With r2SCAN+rVV10, we obtain for the etch step (*N)3SiF + HF(g) + H2O(g) → (*N)2SiF2 + *NH + H2O(g) (HF breaking the Si-N back bond, with H2O as the proton's relay) on β-Si3N4(10-10) with 4.5 × 10¹⁴ NH2/cm² and 4.5 × 10¹⁴ NH/cm² (simulation cell of 1.32 nm²) an equilibrium length of the product's new Si-F bond of 1.60 Å and an equilibrium length of the product's new N-H bond of 1.02 Å.